DFT results

A neutral missing Sc atom (12-fold site) in Sc-Pd-Au compound Sc₅Pd₂Au in I4/mcm (32-atom cell) was studied in r2SCAN+SOC, where its average DOS within approximately ±0.4 eV of the Fermi level equals 1.021 states/eV per atom.
Bi substituting for Mo (next to 4 S and 2 Se) in Ta2Mo3S5Se5 in P1 (1 in 6) was studied in r2SCAN+rVV10, where its average DOS within approximately ±0.4 eV of the Fermi level equals 0.402 states/eV per atom.
A neutral missing In atom (site 1 of 3) in Pt-In compound PtIn₆ in P4/mmm (28-atom cell) was studied in HSE03, where its average DOS within approximately ±0.4 eV of the Fermi level equals 0.423 states/eV per atom.
Within vdW-DF2, a neutral missing S atom (site 1 of 5) in Mo3 Re1 S5 Se3 in Cm (24-atom cell) (remark: doubtful: the cells may differ in a second way, such as a distortion that only some of them made, so their differences needn't come from the stated change) is found to have an average DOS within approximately ±0.4 eV of the Fermi level of 0.366 states/eV per atom.
A neutral missing Ru atom (site 2 of 2) in Ti-Ru-Al compound Ti₆Ru₇Al₁₆ in Fm3̄m (29-atom cell) was studied in DFT (LDA), where its average DOS within approximately ±0.4 eV of the Fermi level equals 0.725 states/eV per atom.
A neutral missing Te atom (site 3 of 3) in La2 Sb1 Te3 in P4/nmm (24-atom cell) was studied in DFT-r2SCAN (remark: doubtful), where its average DOS within approximately ±0.4 eV of the Fermi level equals 0.246 states/eV per atom.
Within SCAN, magnesium platinum phosphide (MgPt₅P) in P4/mmm is found to have an average DOS within approximately ±0.4 eV of the Fermi level of 0.374 states/eV per atom.
A neutral Zn vacancy in Y3PdZn3Si2 in P31m (27-atom cell) was studied in MS-PBEl, where its average DOS within approximately ±0.4 eV of the Fermi level equals 0.407 states/eV per atom.